the aqueous equilibrium [Zr(OH)4(H2O)2] + Br⁻ + H⁺ ⇌ [ZrBr(OH)3(H2O)2] + H2O | ωB97M-V/SMD//B3LYP-D4 with 12 explicit outer waters (remark: not checked against measurements, and ωB97M-V/SMD's mean absolute error on binding constants is 1.8 log units) | log K_eq at 25 °C 0.8 | standard Gibbs free energy change for the reaction at 25 °C -4.7 kJ mol⁻¹
the aqueous equilibrium [Ge(C2H4NO2)(OH)3(H2O)] + C2H5NO2 ⇌ [Ge(C2H4NO2)2(OH)2] + 2 H2O, ligand, in any protonation state: glycinate | ωB97M-V/SMD//B3LYP-D4 with no outer waters (remark: not checked against measurements, and ωB97M-V/SMD's mean absolute error on binding constants is 8.1 log units) | log K_eq at 25 °C 8.0 | standard Gibbs free energy change for the reaction at 25 °C -45.5 kJ mol⁻¹
VO(O2)(H2O)4+ + H2O2 = VO(H2O2)(O2)(H2O)3+ + H2O (aqueous), ligand, in any protonation state: peroxide | DLPNO-CCSD(T)/CBS//B3LYP-D4 plus ωB97M-V/SMD solvation with no outer waters (remark: not checked against measurements, and ωB97M-V/SMD's mean absolute error on binding constants is 8.1 log units) | log K_eq at 25 °C -5.4
exchange equilibrium [Hf(OH)6]^2- + C2H5NO2 <=> [Hf(C2H4NO2)(OH)5]^2- + H2O in aqueous medium, ligand, in any protonation state: glycinate | PBE0-D3(BJ)/SMD//B3LYP-D4 with no outer waters (remark: not checked against measurements, and ωB97M-V/SMD's mean absolute error on binding constants is 8.1 log units) | log K_eq at 25 °C 4.0
exchange equilibrium [MoO4]^2- + C2H6O2 <=> [MoO3(C2H4O2)]^2- + H2O in aqueous medium, ligand, in any protonation state: ethylene glycol | LC-ωPBE-D3(BJ)/SMD//B3LYP-D4 with no outer waters (remark: not checked against measurements, and ωB97M-V/SMD's mean absolute error on binding constants is 8.1 log units) | log K_eq at 25 °C -7.2
the aqueous equilibrium [Sn(OH)4(H2O)2] + H3PO4 ⇌ [Sn(H2PO4)(OH)3(H2O)2] + H2O, ligand, in any protonation state: phosphate | ωB97M-V/C-PCM//B3LYP-D4 with no outer waters (remark: not checked against measurements, and ωB97M-V/SMD's mean absolute error on binding constants is 8.1 log units) | log K_eq at 25 °C 6.9
the aqueous equilibrium [Ge(HO2)2(OH)4]²⁻ + H2O2 ⇌ [Ge(HO2)3(OH)3]²⁻ + H2O, ligand, in any protonation state: peroxide | LC-ωPBE-D3(BJ)/SMD//B3LYP-D4 with no outer waters (remark: not checked against measurements, and ωB97M-V/SMD's mean absolute error on binding constants is 8.1 log units) | log K_eq at 25 °C 0.8
ligand exchange [Ti(OH)4(H2O)2] + C2F3O2⁻ + H⁺ → [TiO(C2F3O2)(OH)(H2O)3] + H2O in water, ligand, in any protonation state: trifluoroacetate | r2SCAN-D4/SMD//B3LYP-D4 with no outer waters and a literature proton hydration energy (remark: not checked against measurements, and ωB97M-V/SMD's mean absolute error on binding constants is 8.1 log units) | log K_eq at 25 °C 3.9
complexation reaction [Zr(OH)4(H2O)2] + HF ⇌ [ZrF(OH)3(H2O)2] + H2O in aqueous medium | ωB97M-V/SMD//B3LYP-D4 with 12 explicit outer waters (remark: not checked against measurements, and ωB97M-V/SMD's mean absolute error on binding constants is 1.8 log units) | log K_eq at 25 °C 6.6 | standard Gibbs free energy change for the reaction at 25 °C -37.6 kJ mol⁻¹
the aqueous equilibrium [WO3(OH)]⁻ + C2H4O2 + H2O ⇌ [WO2(C2H3O2)(OH)2(H2O)]⁻, ligand, in any protonation state: acetate | PBE0-D3(BJ)/SMD//B3LYP-D4 with no outer waters (remark: not checked against measurements, and ωB97M-V/SMD's mean absolute error on binding constants is 8.1 log units) | log K_eq at 25 °C -1.8
reaction of [SbF3(OH)3]⁻ with HF in water to give [SbF4(OH)2]⁻ and H2O | r2SCAN-D4/SMD//B3LYP-D4 with 12 explicit outer waters (remark: not checked against measurements, and ωB97M-V/SMD's mean absolute error on binding constants is 1.8 log units) | log K_eq at 25 °C 0.1
complexation reaction [RuF(OH)3(H2O)2] + HF ⇌ [RuF2(OH)2(H2O)2] + H2O in aqueous medium | r2SCAN-D4/SMD//B3LYP-D4 with no outer waters (remark: not checked against measurements, and ωB97M-V/SMD's mean absolute error on binding constants is 8.1 log units) | log K_eq at 25 °C 4.7
[Ti(OH)4(H2O)2](aq) + HNO2 ⇌ [Ti(NO2)(OH)3(H2O)](aq) + 2 H2O, ligand, in any protonation state: nitrite | LC-ωPBE-D3(BJ)/SMD//B3LYP-D4 with no outer waters (remark: not checked against measurements, and ωB97M-V/SMD's mean absolute error on binding constants is 8.1 log units) | log K_eq at 25 °C 7.2
complexation reaction [Sn(OH)4(H2O)2] + NH3 ⇌ [Sn(NH3)(OH)4(H2O)] + H2O in aqueous medium | ωB97M-V/SMD//B3LYP-D4 with no outer waters (remark: not checked against measurements, and ωB97M-V/SMD's mean absolute error on binding constants is 8.1 log units) | log K_eq at 25 °C 5.5 | standard Gibbs free energy change for the reaction at 25 °C -31.4 kJ mol⁻¹
[NbO(OH)3(H2O)2](aq) + C2H5NO2 ⇌ [NbO(C2H4NO2)(OH)2(H2O)](aq) + 2 H2O, ligand, in any protonation state: glycinate | ωB97M-V/SMD//B3LYP-D4 with 12 explicit outer waters plus a DLPNO-CCSD(T) correction found without them (remark: not checked against measurements, and ωB97M-V/SMD's mean absolute error on binding constants is 1.8 log units) | log K_eq at 25 °C 1.5
exchange equilibrium [SiF5(OH)]^2- + HF <=> [SiF6]^2- + H2O in aqueous medium | PBE0-D3(BJ)/SMD//B3LYP-D4 with no outer waters (remark: not checked against measurements, and ωB97M-V/SMD's mean absolute error on binding constants is 8.1 log units) | log K_eq at 25 °C 11.2
aqueous equilibrium [B(OH)4]⁻ + C6H6O2 ⇌ [B(C6H4O2)(OH)2]⁻ + 2 H2O, ligand, in any protonation state: catecholate | ωB97M-V/SMD//B3LYP-D4 with no outer waters (remark: not checked against measurements, and ωB97M-V/SMD's mean absolute error on binding constants is 8.1 log units) | log K_eq at 25 °C 6.9 | standard Gibbs free energy change for the reaction at 25 °C -39.6 kJ mol⁻¹
the aqueous equilibrium [BF3(OH)]⁻ + HF ⇌ [BF4]⁻ + H2O | DLPNO-CCSD(T)/CBS//B3LYP-D4 plus ωB97M-V/SMD solvation with no outer waters (remark: not checked against measurements, and ωB97M-V/SMD's mean absolute error on binding constants is 8.1 log units) | log K_eq at 25 °C 7.9
the aqueous equilibrium [B(OH)3] + H2O2 ⇌ [B(HO2)(OH)2] + H2O, ligand, in any protonation state: peroxide | ωB97M-V/SMD//B3LYP-D4 with no outer waters (remark: not checked against measurements, and ωB97M-V/SMD's mean absolute error on binding constants is 8.1 log units) | log K_eq at 25 °C -2.5 | standard Gibbs free energy change for the reaction at 25 °C 14.0 kJ mol⁻¹
[Ti(OH)4(H2O)2](aq) + C6H6O3 ⇌ [Ti(C6H5O3)(OH)3(H2O)](aq) + 2 H2O, ligand, in any protonation state: maltolate | r2SCAN-D4/SMD//B3LYP-D4 with 12 explicit outer waters (remark: not checked against measurements, and ωB97M-V/SMD's mean absolute error on binding constants is 1.8 log units) | log K_eq at 25 °C 12.6
ligand exchange reaction [Sn(OH)6]²⁻ + Cl⁻ + H⁺ → [SnCl(OH)5]²⁻ + H2O in water | ωB97M-V/SMD//B3LYP-D4 with 12 explicit outer waters (remark: not checked against measurements, and ωB97M-V/SMD's mean absolute error on binding constants is 1.8 log units) | log K_eq at 25 °C 6.0 | standard Gibbs free energy change for the reaction at 25 °C -34.5 kJ mol⁻¹
the aqueous equilibrium [SnF4(OH)2]²⁻ + HF ⇌ [SnF5(OH)]²⁻ + H2O | ωB97M-V/SMD//B3LYP-D4 with 12 explicit outer waters plus a DLPNO-CCSD(T) correction found without them (remark: not checked against measurements, and ωB97M-V/SMD's mean absolute error on binding constants is 1.8 log units) | log K_eq at 25 °C 5.2
exchange equilibrium [MoO2F3(OH)]^2- + HF <=> [MoO2F4]^2- + H2O in aqueous medium | ωB97M-V/SMD//B3LYP-D4 with 12 explicit outer waters plus a DLPNO-CCSD(T) correction found without them (remark: not checked against measurements, and ωB97M-V/SMD's mean absolute error on binding constants is 1.8 log units) | log K_eq at 25 °C 3.7
the aqueous equilibrium [MoOF4(OH)]⁻ + HF ⇌ [MoOF5]⁻ + H2O | PBE0-D3(BJ)/SMD//B3LYP-D4 with no outer waters (remark: not checked against measurements, and ωB97M-V/SMD's mean absolute error on binding constants is 8.1 log units) | log K_eq at 25 °C 2.2
the aqueous equilibrium [MoOF4(H2O)]⁻ + HF ⇌ [MoF5(OH)]⁻ + H2O | ωB97M-V/SMD//B3LYP-D4 with no outer waters (remark: not checked against measurements, and ωB97M-V/SMD's mean absolute error on binding constants is 8.1 log units) | log K_eq at 25 °C -9.6 | standard Gibbs free energy change for the reaction at 25 °C 54.6 kJ mol⁻¹
aqueous equilibrium [Zr(OH)4(H2O)2] + H2NSO3⁻ + H⁺ ⇌ [Zr(H2NSO3)(OH)3(H2O)3], ligand, in any protonation state: sulfamate | DLPNO-CCSD(T)/CBS//B3LYP-D4 plus ωB97M-V/SMD solvation with no outer waters and a literature proton hydration energy (remark: not checked against measurements, and ωB97M-V/SMD's mean absolute error on binding constants is 8.1 log units) | log K_eq at 25 °C 2.6
the aqueous equilibrium [RuO(OH)4] + HF ⇌ [RuO2F(OH)(H2O)] + H2O | ωB97M-V/SMD//B3LYP-D4 with no outer waters (remark: not checked against measurements, and ωB97M-V/SMD's mean absolute error on binding constants is 8.1 log units) | log K_eq at 25 °C -1.4 | standard Gibbs free energy change for the reaction at 25 °C 8.1 kJ mol⁻¹
complexation reaction [Hf(OH)4(H2O)2] + CH4N2O ⇌ [Hf(CH4N2O)(OH)4(H2O)] + H2O in aqueous medium, ligand, in any protonation state: urea | r2SCAN-D4/SMD//B3LYP-D4 with 12 explicit outer waters (remark: not checked against measurements, and ωB97M-V/SMD's mean absolute error on binding constants is 1.8 log units) | log K_eq at 25 °C 0.6
reaction of [Sb(OH)4]⁻ with H3PO4 in water to give [Sb(HPO4)(OH)2(H2O)]⁻ and H2O, ligand, in any protonation state: phosphate | r2SCAN-D4/SMD//B3LYP-D4 with 12 explicit outer waters (remark: not checked against measurements, and ωB97M-V/SMD's mean absolute error on binding constants is 1.8 log units) | log K_eq at 25 °C 8.2
[Hf(OH)4(H2O)2](aq) + HF ⇌ [HfF(OH)3(H2O)3](aq) | ωB97M-V/SMD//B3LYP-D4 with 12 explicit outer waters (remark: not checked against measurements, and ωB97M-V/SMD's mean absolute error on binding constants is 1.8 log units) | log K_eq at 25 °C 8.0 | standard Gibbs free energy change for the reaction at 25 °C -45.8 kJ mol⁻¹
[Ti(OH)4(H2O)2](aq) + C4H4O4 ⇌ [TiO(C4H2O4)(H2O)3](aq) + 2 H2O, ligand, in any protonation state: maleate | PBE0-D3(BJ)/SMD//B3LYP-D4 with no outer waters (remark: not checked against measurements, and ωB97M-V/SMD's mean absolute error on binding constants is 8.1 log units) | log K_eq at 25 °C 7.4
reaction of [MoOF(OH)3]⁻ with HF in water to give [MoOF2(OH)2]⁻ and H2O | LC-ωPBE-D3(BJ)/SMD//B3LYP-D4 with no outer waters (remark: not checked against measurements, and ωB97M-V/SMD's mean absolute error on binding constants is 8.1 log units) | log K_eq at 25 °C 7.5